Computed values

* zircon-type ZrSiO4, phosphorus–vacancy defect pair (P_Si–V_O): PBE0 metastable (−/2−) defect level above the top of the valence band 6.07 eV, metastable (2−/3−) defect level above the top of the valence band 6.04 eV
* tetragonal Ga3AgAs2Se2 [P-4m2, no. 115], oxygen on the arsenic site: r2SCAN with HSE06 band edges (+/0) defect level above the top of the valence band 0.71 eV, (+/0) defect level below the bottom of the conduction band 0.23 eV
* Heusler MnPd2Ge (100) surface, outermost layer half a layer of Pd, subsurface MnGe: r²SCAN local magnetic moment of the topmost Mn atoms 4.20 μB
* hexagonal K3P (0001) surface [P63/mmc, no. 194], outermost layer K, subsurface KP, from the bulk band edges: HSE ionisation energy 2.3 eV